First-principles data

## WMoSe4 (tungsten molybdenum selenide), ultrathin sheet
PBE0@PBE results
IP: 5.73 eV

## CoBr2 (cobalt bromide), ultrathin sheet
r²SCAN+rVV10 results
remark: not the ground state; doubtful
IP: 6.64 eV

## GeSb2Te4, ultrathin sheet
HSEsol results
remark: doubtful
IP: 4.91 eV

## BP, ultrathin sheet
r²SCAN+rVV10 results
IP: 5.26 eV

## SnZnSe2 (tin zinc selenide), ultrathin sheet
HSE06@PBE results
remark: doubtful
IP: 5.72 eV

## MoSe2 (molybdenum selenide), ultrathin sheet, constrained to the MoS2 lattice
LDA results
IP: 5.42 eV

## MoS2, sheet
PBEsol results
IP: 6.03 eV

## HfSe2Te2Zr, ultrathin sheet, isotropic in-plane strain of +3%
MS2 results
remark: doubtful
IP: 5.05 eV